Co3Ir3CrV (P-6m2); GGA-PBEsol; formation energy: -0.2 eV per atom
LaSeF (R-3m); r²SCAN; formation energy: -3.2 eV per atom
AlPd2Pt (I4/mcm); GGA-PBEsol; formation energy: -0.7 eV per atom
Y2LaNi (P4mm); r2SCAN+rVV10; formation energy: -0.1 eV per atom
MoSeTe (Pm); LDA (remark: doubtful: it includes the strain energy of another functional's geometry); formation energy: -0.5 eV per atom
VHfMoC3 (P-3m1); PET-OMAD-S (machine-learned potential); formation energy: -0.5 eV per atom
AlZn4 (Cmmm); GAM (remark: doubtful: it relaxed to a cell whose proportions differ from the given one's by over 8%); formation energy: 0.3 eV per atom
BiRbSTe (R3m); r²SCAN; formation energy: -0.8 eV per atom
ordered Hf0.75Ti0.25Se2 (P1); MS0; formation energy: -1.2 eV per atom
Zn4NiCa (P-6m2); GGA-PBEsol; formation energy: -0.3 eV per atom
Pb2BaF6 (Immm); OFR2 (remark: doubtful: it includes the strain energy of another functional's geometry); formation energy: -2.9 eV per atom
GaTaO4 (F-43m); HSE; formation energy: -2.5 eV per atom